First-principles data

Cr2Y2O7 (space group I4_1/a) by r2SCAN+U → electron effective mass in the ab plane 2.9 m_e, electron effective mass along the c axis 5.2 m_e
Eu2GeSe4 (space group P2_1) by r2SCAN+rVV10 → m_e*[010] 0.70 m_e, electron effective mass at 6° from c* 0.92 m_e, electron mass 6° off the a-axis 2.2 m_e
RbK2AlAs2 (space group Ibam) by r2SCAN+rVV10 → electron effective mass along a 0.17 m_e, electron effective mass along the c axis 0.22 m_e, m_e*[010] 0.23 m_e
Na4La3BiS8 (space group R-3m) by r2SCAN+rVV10 → electron effective mass in the ab plane 0.58 m_e, electron effective mass along the c axis 1.0 m_e
FeLi2P2O7 (space group P2_1) by r2SCAN+U → electron effective mass along a 15 m_e
Gd2H4Te (space group R-3m) by DFT-r2SCAN → electron effective mass in the ab plane 1.4 m_e, electron effective mass along the c axis 5.6 m_e
CuPS3 (space group P4_2/mnm) by DFT-r2SCAN → electron effective mass in the ab plane 2.6 m_e, electron effective mass along the c axis 16 m_e
C8H12CuN6O6 (space group P-1) by r2SCAN+rVV10 → electron mass 8° off the a-axis 15 m_e, electron effective mass m_e* at 18° to [01−1] 42 m_e
Ac2CeTl3Se6 (space group C2/m) by r2SCAN+rVV10 → electron mass 3° off the a-axis 8.3 m_e, m_e*[010] 10 m_e, electron effective mass at 3° from c* 32 m_e
Ti2ON2 (space group P1) by DFT-r2SCAN → electron effective mass m_e* at 21° to [101] 0.84 m_e, conduction-band effective mass at 15° to the b direction 0.99 m_e, electron effective mass m_e* at 7° to [10−1] 1.0 m_e
CaHgF6 (space group R-3) by DFT-r2SCAN → electron effective mass in the ab plane 4.6 m_e, electron effective mass along the c axis 5.1 m_e
In2KF7 (space group Immm) by DFT-r2SCAN → electron effective mass along a 0.46 m_e, m_e*[010] 0.52 m_e, electron effective mass along the c axis 0.55 m_e
TiBr2 (space group P63mc) by r2SCAN+U+rVV10 → electron effective mass in the ab plane 3.0 m_e, electron effective mass along the c axis 20 m_e
NbBO4 (space group I4_1/amd) by DFT-r2SCAN → electron effective mass in the ab plane 4.7 m_e, electron effective mass along the c axis 5.2 m_e
MnTiS3O12 (space group R3c) by r2SCAN+U → electron effective mass in the ab plane 6.7 m_e, electron effective mass along the c axis 5.5 m_e
C16H14BN6Tl (space group P2_1) by r2SCAN+rVV10 → m_e*[010] 1.8 m_e, electron effective mass along the c axis 3.1 m_e